Simulation summary

melt-quenched amorphous InGaZnO4 (quench rate 3 K/ps), O atom (bonded to 3 In and 1 Ga; 2.72 Å from the defect) at an O vacancy holding one H (charge -1; as H on metal; the missing O was bonded to 1 In, 1 Ga and 2 Zn; nearest metals Ga at 1.2 Å, Ga at 1.7 Å, Ga at 2.8 Å, Zn at 3.0 Å and In at 3.3 Å) by HSE06 on r2SCAN geometries (remark: such values missed their lab check; a learned potential made the glass; it may ionize in a larger cell; metals trap two of the electrons, and in HSE06 such forms are almost never as stable as charge +1; the sign means little, as η is near 1) → ¹⁷O quadrupole coupling C_Q (eQV_zz/h) 2.02 MHz